dissociation of adsorbed SiCl3N(CH3)2 into adsorbed SiCl2N(CH3)2 and Cl on Mo/Si-terminated tetragonal MoSi2(110); rev-vdW-DF2 (remark: not checked against measurements); reaction energy (each species adsorbed separately) -0.70 eV
O vacancy with added 2 H near the interface of amorphous Al2O3 on SnO(001), 2.7 Å from interface 1 on the SnO side; HSE06+D3(BJ) (remark: one site in one model; not checked against measurements); binding energy (positive if bound) relative to 2 free H atoms (charge 0 before and after) 4.44 eV
polar orthorhombic (Pca21) HfO2 with Al on 12.5% of the cation sites and Mo on 6.25% of the cation sites, stress-free, one quasi-random Hf26Al4Mo2O64 cell; r2SCAN+rVV10; effective coordination number of O 3.0; mean bond length of O 2.062 Å
m-ZrO2 (-111) slab in vacuum (P21/c, 6 cation layers), both faces carrying 2 H2O each, Y-doped (2 Y for Zr, 1 V_O) per 44 Å² cell, dopants just beneath the outermost cation layer; r2SCAN on r2SCAN+rVV10 geometries (remark: not checked against measurements); solution energy (taking up bixbyite Y2O3 and giving off monoclinic ZrO2) 0.496 eV per Y